First-principles data

- arsenic selenide in C2/m, arsenic-site aluminum, Wyckoff position 4i (0.3, 0, 0.86), at the chemical potential limit that most favours the defect: r²SCAN+rVV10 with HSE06 band edges (remark: further charges may be stable) formation energy with the Fermi level at midgap -0.03 eV